Computed values

| formula | case | theory | remark | result |
|---|---|---|---|---|
| amorphous InGaZnO_x (In/Ga/Zn molar ratio 2/1/3) | Ga atom (bonded to 5 O; to 4 O without the defect; 3.46 Å from the defect) at interstitial H (charge -1; as a hydroxyl; nearest metals Zn at 2.4 Å, Zn at 2.5 Å, In at 2.6 Å, In at 2.6 Å and In at 2.7 Å) | r2SCAN | such values missed their lab check; a learned potential made the glass; metals trap two of the electrons, and in HSE06 such forms are almost never as stable as charge +1; includes a lasting rearrangement of the glass | ⁷¹Ga quadrupolar coupling constant C_Q 12.5 MHz; η (EFG) 0.11 |
| amorphous indium gallium oxide with an atomic In:Ga ratio of 1:5 | Ga atom (bonded to 5 O; to 6 O without the defect; 2.23 Å from the defect) at an O vacancy (charge +2; the missing O was bonded to 4 Ga; nearest metals Ga at 2.2 Å, Ga at 2.2 Å, Ga at 2.5 Å, Ga at 2.7 Å and Ga at 3.5 Å) | r2SCAN | such values missed their lab check; a learned potential made the glass | ⁷¹Ga quadrupolar coupling constant C_Q 17.5 MHz; η (EFG) 0.47 |
| amorphous indium gallium oxide with an atomic In:Ga ratio of 1:1 | Ga atom (bonded to 4 O at 1.81 to 1.90 Å), defect-free, quenched sample 4 | r2SCAN | such values missed their lab check; a learned potential made the glass | ⁷¹Ga quadrupolar coupling constant C_Q -11.4 MHz; η (EFG) 0.66 |
| non-crystalline InGaZnO4 formed by cooling at 270 kelvin per picosecond | Ga atom (bonded to 6 O; 2.80 Å from the defect) at interstitial H (charge -1; as a hydroxyl; nearest metals Zn at 2.5 Å, Ga at 2.8 Å, In at 2.9 Å, Zn at 3.0 Å and Ga at 3.1 Å) | r2SCAN | such values missed their lab check; a learned potential made the glass; metals trap two of the electrons, and in HSE06 such forms are almost never as stable as charge +1; includes a lasting rearrangement of the glass | ⁷¹Ga quadrupolar coupling constant C_Q -20.7 MHz; η (EFG) 0.41 |
| amorphous In-Ga oxide (In:Ga = 3:1) | Ga atom (bonded to 4 O; 3.47 Å from the defect) at an O vacancy (charge 0; the missing O was bonded to 3 In and 1 Ga; nearest metals Ga at 1.5 Å, In at 1.8 Å, In at 2.4 Å, In at 3.3 Å and Ga at 3.3 Å) | HSE06 on r2SCAN geometries | such values missed their lab check; a learned potential made the glass | ⁷¹Ga quadrupolar coupling constant C_Q 21.3 MHz |
| amorphous InGaZnO_x (In/Ga/Zn molar ratio 1/3/6) | Ga atom (bonded to 4 O; 3.62 Å from the defect) at an O vacancy holding one H (charge +1; as H on metal; the missing O was bonded to 2 Ga and 2 Zn; nearest metals Ga at 1.8 Å, Ga at 2.3 Å, Zn at 2.3 Å, Zn at 2.5 Å and Zn at 3.2 Å) | HSE06 on r2SCAN geometries | such values missed their lab check; a learned potential made the glass | ⁷¹Ga quadrupolar coupling constant C_Q -16.3 MHz |
| amorphous In-Ga-Zn oxide (In:Ga:Zn = 1:2:1) | Ga atom (bonded to 4 O; 3.97 Å from the defect) at interstitial H (charge +1; as a hydroxyl; nearest metals In at 2.7 Å, Ga at 2.9 Å, In at 2.9 Å, Ga at 3.2 Å and Ga at 3.3 Å) | r2SCAN | such values missed their lab check; a learned potential made the glass; includes a lasting rearrangement of the glass; the sign means little, as η is near 1 | ⁷¹Ga quadrupolar coupling constant C_Q 17.5 MHz; η (EFG) 0.98 |
| amorphous In-Ga-Zn oxide (In:Ga:Zn = 1:4:1) | Ga atom (bonded to 5 O; to 4 O without the defect; 3.73 Å from the defect) at an O vacancy holding one H (charge -1; as H on metal; the missing O was bonded to 3 Ga; nearest metals Ga at 1.5 Å, Ga at 1.6 Å, Ga at 2.1 Å, Ga at 2.7 Å and Ga at 3.4 Å) | HSE06 on r2SCAN geometries | such values missed their lab check; a learned potential made the glass; metals trap two of the electrons, and in HSE06 such forms are almost never as stable as charge +1 | ⁷¹Ga quadrupolar coupling constant C_Q -20.4 MHz |
| amorphous InGaZnO_x (In/Ga/Zn molar ratio 1/3/2) | Ga atom (bonded to 4 O; 3.41 Å from the defect) at interstitial H (charge -1; as H on metal; nearest metals Zn at 1.7 Å, Zn at 1.7 Å, Ga at 2.8 Å, Ga at 3.0 Å and Ga at 3.4 Å) | LAK on r2SCAN geometries | such values missed their lab check; a learned potential made the glass; usually not the lowest form at this charge | ⁷¹Ga quadrupolar coupling constant C_Q -16.0 MHz |
| amorphous InGaZnO_x (In/Ga/Zn molar ratio 2/1/1) | Ga atom (bonded to 4 O; 3.04 Å from the defect) at an O vacancy (charge +2; the missing O was bonded to 1 In, 2 Ga and 1 Zn; nearest metals Ga at 2.1 Å, Ga at 2.2 Å, In at 2.7 Å, Ga at 3.0 Å and Zn at 3.1 Å) | r2SCAN | such values missed their lab check; a learned potential made the glass; includes a lasting rearrangement of the glass | ⁷¹Ga quadrupolar coupling constant C_Q 22.3 MHz; η (EFG) 0.21 |
| amorphous InGaZnO_x (In/Ga/Zn molar ratio 2/2/1) | Ga atom (bonded to 4 O; 2.48 Å from the defect) at interstitial H (charge +1; as a hydroxyl; nearest metals Ga at 2.3 Å, Ga at 2.5 Å, Zn at 2.6 Å, In at 2.7 Å and Zn at 3.2 Å) | r2SCAN | such values missed their lab check; a learned potential made the glass | ⁷¹Ga quadrupolar coupling constant C_Q -20.0 MHz; η (EFG) 0.59 |
| amorphous In-Ga-Zn oxide (In:Ga:Zn = 3:2:1) | Ga atom (neighbours O at 1.87, 1.91, 1.93 and 2.31 Å; H at 1.56 Å; nearest metal Ga at 2.97 Å; 1.56 Å from the defect) at interstitial H (charge -1; as H on metal; nearest metals Ga at 1.6 Å, In at 2.5 Å, In at 2.7 Å, Ga at 3.2 Å and Ga at 3.3 Å) | HSE06 on r2SCAN geometries | such values missed their lab check; a learned potential made the glass; usually not the lowest form at this charge; includes a lasting rearrangement of the glass | ⁷¹Ga quadrupolar coupling constant C_Q -21.1 MHz; η (EFG) 0.83 |